{"formula": "TaCoSn", "sg": "F-43m", "case": "on the lattice of VCoSn", "xc": "LDA", "remark": "without LO-TO splitting", "highest zone-center phonon [cm-1]": 312}
{"formula": "LiNbO3-type O3SnZn", "case": "+4.5% strain along the [1-100] axis, no transverse cell relaxation", "xc": "r2SCAN", "energy relative to the unstrained cell [meV/atom]": 21.91, "uniaxial stress, positive in tension [GPa]": 13.26}